DFT results

Hf1 Sb1 Sn1 (P4/nmm, No. 129) was studied in r2SCAN, where its permittivity at 633 nm (ε1) equals 11 and its permittivity at 633 nm (ε2) equals 16.

Au4Zn3Al (I4/mmm) was studied in r2SCAN, where its permittivity at 633 nm (ε1) equals -15 and its permittivity at 633 nm (ε2) equals 21.

Within r2SCAN, LaAgSn (P-6m2) is found to have a permittivity at 633 nm (ε1) of 2.6 and a permittivity at 633 nm (ε2) of 16.

Pt3 Si4 Sr2 Zn1 (P-4m2, No. 115) was studied in r2SCAN, where its permittivity at 633 nm (ε1) equals -8.0 and its permittivity at 633 nm (ε2) equals 13.

BaZrSe3 (C2221) was studied in r2SCAN+rVV10, where its permittivity at 633 nm (ε1) equals 10 and its permittivity at 633 nm (ε2) equals 2.5.

Within r2SCAN, Au1 Rh3 Zr2 (P-3m1, No. 164) is found to have a permittivity at 633 nm (ε1) of 8.7 and a permittivity at 633 nm (ε2) of 26.

Within r2SCAN, Nb1 Pd1 W1 (P4/nmm, No. 129) is found to have a permittivity at 633 nm (ε1) of 11 and a permittivity at 633 nm (ε2) of 34.

Within r2SCAN, Au1 Ir1 Zr2 (P4/mmm, No. 123) is found to have a permittivity at 633 nm (ε1) of -8.8 and a permittivity at 633 nm (ε2) of 16.

Within r2SCAN, B1 Fe2 Rh6 (Fm-3m, No. 225) is found to have a permittivity at 633 nm (ε1) of -18 and a permittivity at 633 nm (ε2) of 42.

Au2 Pt1 Y5 (Pbam, No. 55) was studied in r2SCAN, where its permittivity at 633 nm (ε1) equals -3.4 and its permittivity at 633 nm (ε2) equals 15.

Sc2Ti3TaN6 (C2/m) was studied in r2SCAN, where its permittivity at 633 nm (ε1) equals -9.0 and its permittivity at 633 nm (ε2) equals 3.2.

Within r2SCAN, Ca2 Ni1 Pd1 Zn1 (Imm2, No. 44) is found to have a permittivity at 633 nm (ε1) of -5.6 and a permittivity at 633 nm (ε2) of 12.

Ag1 Ge1 Ir1 Sr1 (P4/nmm, No. 129) was studied in r2SCAN, where its permittivity at 633 nm (ε1) equals -4.4 and its permittivity at 633 nm (ε2) equals 14.

Eu1 Li4 N2 (I4_1/amd, No. 141) was studied in r2SCAN, where its permittivity at 633 nm (ε1) equals 5.3 and its permittivity at 633 nm (ε2) equals 2.8.

Within r2SCAN, Au1 Pd1 Sc1 Sn1 (F-43m, No. 216) is found to have a permittivity at 633 nm (ε1) of -8.2 and a permittivity at 633 nm (ε2) of 13.

Ca2PdPt3Sb4 (P-4m2) was studied in r2SCAN, where its permittivity at 633 nm (ε1) equals -5.1 and its permittivity at 633 nm (ε2) equals 9.2.

Ba1 Ni4 Sb2 (R-3m, No. 166) was studied in r2SCAN, where its permittivity at 633 nm (ε1) equals -3.7 and its permittivity at 633 nm (ε2) equals 11.

Within r2SCAN, Cu5 S2 Te2 (C2/m, No. 12) is found to have a permittivity at 633 nm (ε1) of -1.9 and a permittivity at 633 nm (ε2) of 14.

Within r2SCAN, Pd1 Sb2 (Pa-3, No. 205) is found to have a permittivity at 633 nm (ε1) of -0.10 and a permittivity at 633 nm (ε2) of 39.

Ni1 Pt1 Pu1 U1 (F-43m, No. 216) was studied in r2SCAN, where its permittivity at 633 nm (ε1) equals 4.1 and its permittivity at 633 nm (ε2) equals 33.

Nb1 Ru2 Y2 (Immm, No. 71) was studied in r2SCAN, where its permittivity at 633 nm (ε1) equals -2.1 and its permittivity at 633 nm (ε2) equals 22.

Ag2 Au1 Ga1 Zn1 (P2_1/m, No. 11) was studied in r2SCAN, where its permittivity at 633 nm (ε1) equals -13 and its permittivity at 633 nm (ε2) equals 20.

Within r2SCAN, Ti4WIr5 (P4/mmm) is found to have a permittivity at 633 nm (ε1) of 20 and a permittivity at 633 nm (ε2) of 29.

Ge4 In1 La2 Ni3 (P-4m2, No. 115) was studied in r2SCAN, where its permittivity at 633 nm (ε1) equals 5.0 and its permittivity at 633 nm (ε2) equals 17.